Calculated properties

[harmonic transition-state theory on RPBE//rev-vdW-DF2] surface reaction TiF₄* + AlCl₃* → AlCl₃F* + TiF₃* on the Al-terminated γ-TiAl(110) surface: log10 of the forward rate constant in s⁻¹ (200 °C, per site at unit coverages) = 2.5, log10 of the forward rate constant in s⁻¹ (300 °C, per site at unit coverages) = 4.3, log10 of the forward rate constant in s⁻¹ (400 °C, per site at unit coverages) = 5.5
[harmonic transition-state theory on optB88-vdW//rev-vdW-DF2] reaction Ru(PhEt)(chd)* + O* → Ru(PhEt)* + cyclo[CH(O)CH2CH2CHCHCH]* on Ru(0001), PhEt: ethylbenzene, chd: 1,3-cyclohexadiene (remark: the same calculation in rev-vdW-DF2 missed its lab check on barriers; the path may rise further; only an estimate, as no saddle converged): log10 of the forward rate constant in s⁻¹ (200 °C, per site at unit coverages) = 2.0, log10 of the forward rate constant in s⁻¹ (300 °C, per site at unit coverages) = 3.8, log10 of the forward rate constant in s⁻¹ (400 °C, per site at unit coverages) = 5.1, log10 of the backward rate constant in s⁻¹ (300 °C, per site at unit coverages) = -8.5
[harmonic transition-state theory on optB88-vdW//rev-vdW-DF2] elementary step CH₃CH₂CH₂CH₃* + * → CH₃CH₂CH₂CH₂* + H* on Rh(211) (remark: the same calculation in rev-vdW-DF2 missed its lab check on barriers): log10 of the forward rate constant in s⁻¹ (200 °C) = 6.7, log10 of the forward rate constant in s⁻¹ (300 °C) = 7.6, log10 of the forward rate constant in s⁻¹ (400 °C) = 8.3, log10 of the backward rate constant in s⁻¹ (300 °C, per site at unit coverages) = 6.5, log10 of the reaction probability per collision from the gas (300 °C) = -1.2
[harmonic transition-state theory on optB88-vdW//rev-vdW-DF2] dissociation step AlH(N(CH₃)₃)(ad) → AlH(ad) + N(CH₃)₃(ad) on the Mo(110) slab (remark: the same calculation in rev-vdW-DF2 missed its lab check on barriers): log10 of the forward rate constant in s⁻¹ (200 °C) = 1.3, log10 of the forward rate constant in s⁻¹ (300 °C) = 3.4, log10 of the forward rate constant in s⁻¹ (400 °C) = 4.9, log10 of the backward rate constant in s⁻¹ (300 °C, per site at unit coverages) = 6.5
[harmonic transition-state theory on r2SCAN+rVV10//rev-vdW-DF2] the reaction Si2H6* → SiH3SiH2* + H* on Si-terminated C54-TiSi2(111) (remark: the same calculation in rev-vdW-DF2 missed its lab check on barriers): log10 of the forward rate constant in s⁻¹ (200 °C) = 11.8, log10 of the forward rate constant in s⁻¹ (300 °C) = 11.9, log10 of the forward rate constant in s⁻¹ (400 °C) = 12.0, log10 of the backward rate constant in s⁻¹ (300 °C, per site at unit coverages) = 9.2, log10 of the reaction probability per collision from the gas (300 °C) = 0.0
[harmonic transition-state theory on optB88-vdW//rev-vdW-DF2] reaction Al(CH3)* → Al* + CH3* on Al/Sc-terminated Al3Sc(111) precovered with 13.8 Al per nm², simulation cell of 1.16 nm² in the surface plane (remark: the same calculation in rev-vdW-DF2 missed its lab check on clean surfaces' barriers): log10 of the forward rate constant in s⁻¹ (200 °C) = 2.9, log10 of the forward rate constant in s⁻¹ (300 °C) = 4.5, log10 of the forward rate constant in s⁻¹ (400 °C) = 5.6, log10 of the backward rate constant in s⁻¹ (300 °C, per site at unit coverages) = 8.2
[harmonic transition-state theory on r2SCAN+rVV10//rev-vdW-DF2] cyclo[CCCH₂CH₂CH(O)CHCH₂CH₂]* → cyclo[CCCH₂CH₂CCH(O)CH₂CH₂]* + H* on Ir(211) (remark: the same calculation in rev-vdW-DF2 missed its lab check on barriers): log10 of the forward rate constant in s⁻¹ (200 °C) = 6.0, log10 of the forward rate constant in s⁻¹ (300 °C) = 7.3, log10 of the forward rate constant in s⁻¹ (400 °C) = 8.1, log10 of the backward rate constant in s⁻¹ (300 °C, per site at unit coverages) = 4.2
[harmonic transition-state theory on rev-vdW-DF2] elementary step Al(CH₃)₃* + RuCl₄* → Al(CH₃)₃Cl* + RuCl₃* on Al-terminated RuAl(100) (remark: this method missed its lab check on barriers; close to its periodic image, so may depend on the cell's size; further bonds break past the saddle): log10 of the forward rate constant in s⁻¹ (200 °C, per site at unit coverages) = 5.5, log10 of the forward rate constant in s⁻¹ (300 °C, per site at unit coverages) = 6.7, log10 of the forward rate constant in s⁻¹ (400 °C, per site at unit coverages) = 7.5
[harmonic transition-state theory on optB88-vdW//rev-vdW-DF2] CHNH(ads) → CH(ads) + NH(ads) on NiSi₂(111) with Si termination (remark: the same calculation in rev-vdW-DF2 missed its lab check on barriers; the surface itself rearranges): log10 of the forward rate constant in s⁻¹ (200 °C) = -5.1, log10 of the forward rate constant in s⁻¹ (300 °C) = -1.9, log10 of the forward rate constant in s⁻¹ (400 °C) = 0.4, log10 of the backward rate constant in s⁻¹ (300 °C, per site at unit coverages) = 1.6
[harmonic transition-state theory on r2SCAN+rVV10//rev-vdW-DF2] CH₃C(O)N* + O* → CH₂C(O)N* + OH* on Cu(111) (remark: the same calculation in rev-vdW-DF2 missed its lab check on barriers): log10 of the forward rate constant in s⁻¹ (200 °C, per site at unit coverages) = 1.0, log10 of the forward rate constant in s⁻¹ (300 °C, per site at unit coverages) = 2.9, log10 of the forward rate constant in s⁻¹ (400 °C, per site at unit coverages) = 4.3, log10 of the backward rate constant in s⁻¹ (300 °C, per site at unit coverages) = 8.3
[harmonic transition-state theory on rev-vdW-DF2] elementary step Al(CH₃)₂ClI* + TiI₃* → Ti(CH₃)I₃* + Al(CH₃)ClI* on Al-terminated Al₃Ti(110) (remark: this method missed its lab check on barriers; only an estimate, as no saddle converged): log10 of the forward rate constant in s⁻¹ (200 °C, per site at unit coverages) = 1.4, log10 of the forward rate constant in s⁻¹ (300 °C, per site at unit coverages) = 3.1, log10 of the forward rate constant in s⁻¹ (400 °C, per site at unit coverages) = 4.3, log10 of the backward rate constant in s⁻¹ (300 °C, per site at unit coverages) = 0.7
[harmonic transition-state theory on optB88-vdW//rev-vdW-DF2] dissociation of adsorbed HCHO into adsorbed CH₂ and O on the Al/Ni-terminated NiAl(110) surface (remark: the same calculation in rev-vdW-DF2 missed its lab check on barriers): log10 of the forward rate constant in s⁻¹ (200 °C) = 7.0, log10 of the forward rate constant in s⁻¹ (300 °C) = 8.1, log10 of the forward rate constant in s⁻¹ (400 °C) = 8.9, log10 of the backward rate constant in s⁻¹ (300 °C, per site at unit coverages) = 2.9, log10 of the reaction probability per collision from the gas (300 °C) = 0.0